{"formula": "ordered In0.25Al0.75As", "sg": "P-43m", "case": "K at the Al position, ordered phase of the alloy", "xc": "HSE06", "nearest-neighbor K-As distance (charge state -2) [Å]": 2.94, "off-center distance of the K dopant, charge state -2 [Å]": 0.78}